First-principles data

1. B4LaMo3O12 in R32: r2SCAN+U and HSE06 electronic permittivity 3.76, ionic permittivity 7.81, refractive index 1.94, birefringence 0.067, reflectance below the gap 0.102, electronic polarisability 25.9 Å³ per formula unit
2. Na4MgGe2Se6 in C2: DFT-HSE06 electronic permittivity 5.01, refractive index 2.24, birefringence 0.140, reflectance below the gap 0.146, electronic polarisability 43.1 Å³ per formula unit
3. Ba2SSe3 in P1: DFT-HSE06 electronic permittivity 5.61, refractive index 2.37, birefringence 0.743, reflectance below the gap 0.165, electronic polarisability 27.8 Å³ per formula unit
4. Ba10O24P6S in P-3: DFT-HSE06 electronic permittivity 2.89, refractive index 1.70, birefringence 0.009, reflectance below the gap 0.067, electronic polarisability 64.5 Å³ per formula unit
5. BaGaH5 in P21: DFT-HSE06 electronic permittivity 3.64, refractive index 1.91, birefringence 0.017, reflectance below the gap 0.098, electronic polarisability 11.0 Å³ per formula unit
6. FeCN2 (iron cyanamide) in P63/mmc: r2SCAN+U and HSE06 electronic permittivity 4.75, ionic permittivity 6.08, refractive index 2.18, birefringence 0.825, reflectance below the gap 0.138, electronic polarisability 5.83 Å³ per formula unit
7. AlSbO4 (aluminium antimonate) in Cmmm: DFT-r2SCAN electronic permittivity 3.68, ionic permittivity 6.67, refractive index 1.92, birefringence 0.130, reflectance below the gap 0.099, electronic polarisability 6.90 Å³ per formula unit
8. Cs2PbCl6 (caesium hexachloroplumbate(IV)) in Fm-3m: r2SCAN and r2SCAN+rVV10 electronic permittivity 3.16, ionic permittivity 2.34, refractive index 1.78, birefringence 0.000, reflectance below the gap 0.079, electronic polarisability 27.8 Å³ per formula unit
9. B2CaO6Zn2 in P-3: r2SCAN and r2SCAN+rVV10 electronic permittivity 3.07, ionic permittivity 5.79, refractive index 1.75, birefringence 0.099, reflectance below the gap 0.075, electronic polarisability 12.5 Å³ per formula unit
10. YMnFeO5 in Pbam: r2SCAN+U and HSE06 electronic permittivity 5.28, ionic permittivity 9.90, refractive index 2.30, birefringence 0.234, reflectance below the gap 0.155, electronic polarisability 12.4 Å³ per formula unit
11. InIrMg2O6 in R3: DFT-HSE06 electronic permittivity 5.23, refractive index 2.29, birefringence 0.021, reflectance below the gap 0.153, electronic polarisability 15.4 Å³ per formula unit
12. AgLa5Te8 in I-4: DFT-HSE06 electronic permittivity 10.4, refractive index 3.23, birefringence 0.042, reflectance below the gap 0.278, electronic polarisability 80.8 Å³ per formula unit
13. Bi3Cr4O12Y in Pm: r2SCAN+U and HSE06 electronic permittivity 5.94, ionic permittivity 39.2, refractive index 2.44, birefringence 0.023, reflectance below the gap 0.175, electronic polarisability 34.2 Å³ per formula unit
14. BaTiO3 (barium titanium oxide) in C2221: DFT-r2SCAN (remark: has imaginary modes) electronic permittivity 5.17, refractive index 2.27, birefringence 0.119, reflectance below the gap 0.151, electronic polarisability 9.25 Å³ per formula unit, highest polar longitudinal frequency 780 cm-1 [experiment: BaTiO3 (P4mm): electronic permittivity = 5.4, refractive index = 2.365 (at 546 nm); BaTiO3 (tetragonal, P4mm): size of the birefringence = 0.055 (single crystal, at 589 nm, 298 K)]
15. GaGeO3 in P-31m: DFT-r2SCAN electronic permittivity 3.71, ionic permittivity 5.40, refractive index 1.93, birefringence 0.077, reflectance below the gap 0.100, electronic polarisability 7.04 Å³ per formula unit
16. F6Ga2Mn in C2/c: r2SCAN+U and HSE06 electronic permittivity 2.32, ionic permittivity 4.68, refractive index 1.52, birefringence 0.055, reflectance below the gap 0.043, electronic polarisability 9.83 Å³ per formula unit
17. Er2O2S in P-3m1: DFT-HSE06 electronic permittivity 4.56, refractive index 2.14, birefringence 0.013, reflectance below the gap 0.131, electronic polarisability 10.2 Å³ per formula unit
18. Sr3SmRhO6 in R-3c: DFT-HSE06 electronic permittivity 4.17, refractive index 2.04, birefringence 0.178, reflectance below the gap 0.117, electronic polarisability 19.5 Å³ per formula unit
19. GeSnTe2 in R3m: DFT-HSE06 electronic permittivity 17.9, refractive index 4.23, birefringence 0.135, reflectance below the gap 0.382, electronic polarisability 25.3 Å³ per formula unit
20. La3MoO7 in Cmcm: DFT-HSE06 electronic permittivity 4.61, refractive index 2.15, birefringence 0.017, reflectance below the gap 0.133, electronic polarisability 21.6 Å³ per formula unit
21. BaCoO5Sm2 in Immm: DFT-HSE06 electronic permittivity 4.20, refractive index 2.05, birefringence 0.025, reflectance below the gap 0.118, electronic polarisability 16.1 Å³ per formula unit
22. V2O5 (vanadia) in Pbam: DFT-HSE06 electronic permittivity 4.85, refractive index 2.20, birefringence 0.598, reflectance below the gap 0.141, electronic polarisability 12.8 Å³ per formula unit [experiment: V2O5 (Pmmn): electronic permittivity = 4, refractive index = 2.42]
23. CoF12O4S2Sb2 in P-1: r2SCAN+U+rVV10 and HSE06 electronic permittivity 2.19, ionic permittivity 2.03, refractive index 1.48, birefringence 0.058, reflectance below the gap 0.037, electronic polarisability 20.7 Å³ per formula unit
24. VF5 (vanadium(V) fluoride) in Pnma: DFT-HSE06 electronic permittivity 2.45, refractive index 1.57, birefringence 0.054, reflectance below the gap 0.049, electronic polarisability 6.06 Å³ per formula unit
25. AgCaFSe in P4/nmm: DFT-HSE06 electronic permittivity 5.21, refractive index 2.28, birefringence 0.234, reflectance below the gap 0.153, electronic polarisability 10.2 Å³ per formula unit
26. BaF12Ta2 in P1: DFT-r2SCAN electronic permittivity 2.12, ionic permittivity 3.99, refractive index 1.46, birefringence 0.020, reflectance below the gap 0.035, electronic polarisability 16.2 Å³ per formula unit
27. O4PdZn2 in Imma: DFT-HSE06 electronic permittivity 5.49, refractive index 2.34, birefringence 0.417, reflectance below the gap 0.161, electronic polarisability 11.0 Å³ per formula unit
28. Mo3O8ScZn in Cc: DFT-HSE06 electronic permittivity 5.57, refractive index 2.36, birefringence 0.540, reflectance below the gap 0.164, electronic polarisability 22.7 Å³ per formula unit
29. AgMn(SeO4)2 in C2/m: DFT-HSE06 electronic permittivity 3.59, refractive index 1.89, birefringence 0.093, reflectance below the gap 0.095, electronic polarisability 17.8 Å³ per formula unit
30. Ba2Fe3O8 in P-1: DFT-HSE06 electronic permittivity 5.39, refractive index 2.32, birefringence 0.728, reflectance below the gap 0.158, electronic polarisability 25.9 Å³ per formula unit
31. KRe2O4F7 in P2/c: DFT-HSE06 electronic permittivity 2.50, refractive index 1.58, birefringence 0.029, reflectance below the gap 0.050, electronic polarisability 15.2 Å³ per formula unit
32. C12H24CaCl2N6O7 in C2: DFT-HSE06 electronic permittivity 2.49, refractive index 1.58, birefringence 0.110, reflectance below the gap 0.050, electronic polarisability 39.1 Å³ per formula unit